Computed values

diamond cubic silicon, Zn at an interstitial site (Znᵢ), net spin moment: 0 μB for charge +2, 1 μB for charge +1 / r²SCAN (remark: this method missed its lab check) / transition level above valence band (+2/+1) 0.01 eV / transition level below conduction band (+2/+1) 0.76 eV